Formula, Functional, Shortest Al–Ru bond length between adsorbate and surface [angstrom], Shortest bond between an Al atom of the adsorbate and an Al atom of the surface [angstrom], Maximum C-C bond length within the adsorbate [angstrom], Longest Al–C bond in the adsorbed species [angstrom]
Al(EtCp) adsorbed on Al/Ru-terminated RuAl(110), rev-vdW-DF2, 2.48, 2.83, 1.52, 2.34